First-principles data

zinc-blende SiGe, Cd at the Si position, ordered compound, not a random alloy, M_tot(q = 0) = 2 μB, M_tot(q = -1) = 1 μB by r2SCAN (remark: the spin is unsure; less sure for a partly filled level; such values missed their lab check) → relaxation energy (charge 0, from the geometry of charge -1) 0.04 eV, Huang Rhys factor (charge 0, from the geometry of charge -1) 2.0, effective phonon energy (charge 0, along the 0/-1 configuration coordinate) 19 meV, relaxation energy (charge -1, from the geometry of charge 0) 0.04 eV, Huang Rhys factor (charge -1, from the geometry of charge 0) 2.0, effective phonon energy (charge -1, along the 0/-1 configuration coordinate) 20 meV
acidic hydrolysis of [BF3-F]⁻ at the B-F bond by H3O⁺(aq), reactants plus 3 explicit H2O, etchant conc. 1 M, direct non-adduct route by ωB97M-V/SMD//B3LYP-D4 (remark: this method missed its lab check) → gas-phase electronic part of the Gibbs energy barrier at 25 °C -362.9 kJ/mol, continuum solvation part of the Gibbs energy barrier at 25 °C 438.2 kJ/mol, zero-point part of the Gibbs energy barrier at 25 °C -0.9 kJ/mol, thermal enthalpy part of the Gibbs energy barrier at 25 °C 2.9 kJ/mol, entropic (-TΔS) part of the Gibbs energy barrier at 25 °C 42.0 kJ/mol
surface reaction SiI3CH2CHCH2* → SiI2CH2CHCH2* + I* on the Si-terminated IrSi(011) surface (axes b < a < c) by optB88-vdW//rev-vdW-DF2 (remark: the same calculation in rev-vdW-DF2 missed its lab check) → activation barrier from the adsorbed reactant 0.53 eV, energy of the transition state relative to the gas-phase reactant -0.96 eV
bilayer of α-In2Se3-type Ga2S3 (fourfold side down) sliding from AbBcA BaAcB to AbBcA CbBaC stacking, anion positions in capital letters, lowest atomic plane first by r²SCAN+rVV10 (remark: not checked against measurements; the shear stress is rough) → peak interlayer shear stress (out of AbBcA BaAcB stacking) 321 MPa
single O2 molecule in an interstitial position in amorphous 1:1 In-Zn oxide, mean of void-adjacent sites by HSE06 (remark: a learned potential made the glass; not checked against measurements, and a related check on crystals missed; the sites that gave a value needn't be typical) → transition level below conduction band (0/-1) 0.51 eV
MoOF2* → MoF2* + O* on Mo(321) by RPBE//rev-vdW-DF2 → activation barrier from the adsorbed reactant 0.43 eV
CoCp2 adsorbed on α-quartz SiO2(0001) with 9.7 geminal silanols per nm², adsorbed as the whole molecule, 0.70 per square nanometre by rev-vdW-DF2//r²SCAN+rVV10 (remark: the same calculation in r2SCAN+rVV10 missed its lab check) → adsorption energy (negative if bound) -0.39 eV
(111)-oriented polar orthorhombic Hf0.5Zr0.5O2 (space group Pca2_1) between short-circuited (0001)-oriented ruthenium electrodes, 6 cation planes thick, ordered alloy, hcp Ru strained to fit the film, abrupt single-domain model, polarization counted from cubic fluorite, with 1/2 O removed and 1/2 F added for each outermost cation at its top interface, polarized away from the top interface, at the interface that the polarization points toward by r²SCAN+rVV10 (remark: not checked against measurements) → areal density of contacts from the film's O to the electrode's Ru 6.6 per nm², shortest length of contacts from the film's O to the electrode's Ru 2.04 Å, mean length of contacts from the film's O to the electrode's Ru 2.09 Å, areal density of contacts from the film's Zr to the electrode's Ru 17.7 per nm², shortest length of contacts from the film's Zr to the electrode's Ru 2.94 Å, mean length of contacts from the film's Zr to the electrode's Ru 3.39 Å